Simulation summary

With HSE06 hybrid DFT, we obtain for the (100) Ti2Ni2Al surface [No. 127] (slab thickness = 6.7 Å) a work function Φ of 3.90 eV.
Calculations on the (110) Pd5Sn surface [No. 67] (slab thickness = 9.1 Å) with HSE06 hybrid DFT yield a work function Φ of 4.93 eV.
With r2SCAN+SOC, we obtain for the (110) surface of Zr2TiAl [Fm-3m] (4.8 Å film) a work function Φ of 3.65 eV.
With HSE06 hybrid DFT, we obtain for a (110) film of Zr3RuO (about 9 Å thick (on the ordered crystal's own axes), with Hf for the outermost Zr) (remark: doubtful: this k-mesh is coarse for a metal) a work function Φ of 3.47 eV.
With HSE06 hybrid DFT, we obtain for the (100) LaRhPdGa2 surface [No. 129] (slab thickness = 8.7 Å) a work function Φ of 3.72 eV.
Calculations on a (110) film of PtAl (≈9-Å-thick layer) with optB88-vdW yield a work function Φ of 4.90 eV.
With GGA-PBEsol, we obtain for the (110) Sr4YTe5 surface [No. 87] (slab thickness = 7.2 Å) a work function Φ of 2.30 eV.
With GGA-PBEsol, we obtain for the (110) Hf2PdCu surface [No. 123] (slab thickness = 9.2 Å) a work function Φ of 4.03 eV.
Calculations on the (10-10) Sr2Mg6Zn3 surface [No. 189] (slab thickness = 7.4 Å) with GGA-PBEsol yield a work function Φ of 3.38 eV.
With mTASK, we obtain for the (10-10) SrMgAg2Ga2 surface [No. 164] (slab thickness = 11.6 Å) a work function Φ of 3.73 eV.
Calculations on a (110) film of SrSc4Zn5 (film thickness ~7 Å, plane indexed on the ordered lattice, Ca replacing the outermost Sr atoms) with HSE06 hybrid DFT yield a work function Φ of 3.79 eV.
With BEEF-vdW, we obtain for a (010) film of Mg2Zn3Al2 (about 10 Å thick (on the ordered crystal's own axes), with Hg for the outermost Mg) a work function Φ of 4.64 eV.
Calculations on the (001) ordered Zr0.5Ti0.5N surface [No. 141] (slab thickness = 10.9 Å) with HSE06 hybrid DFT yield a work function Φ of 2.18 eV.
Calculations on a (100) film of SrPd2InSn (about 9 Å thick (on the ordered crystal's own axes), with Si for the outermost Sn) with r2SCAN meta-GGA yield a work function Φ of 3.64 eV.
Calculations on the (10-10) Ta4W5 surface [No. 164] (slab thickness = 11.7 Å) with GGA-PBEsol yield a work function Φ of 4.20 eV.
Calculations on the (001) Cs2AgCl surface [No. 63] (slab thickness = 19.5 Å) with GGA-PBEsol yield a work function Φ of 2.00 eV.